Calculated properties

Formula & Space group & Method & Result \\
\hline
Cr$_2$NaO$_4$ & C2/m, #12 & PBE & mean atomic volume 11.7 A^3/atom \\
CsAsTeO$_6$ & P312, #149 & HSE06 & calculated VBM–CBM gap 4.79 eV \\
PaScF$_8$ & P$\bar{4}$2c, #112 & r²SCAN+rVV10 & formation energy -4.13 eV atom⁻¹ \\
Fe7Ge & Fm-3m & r²SCAN & net magnetization 2.36 μB per atom \\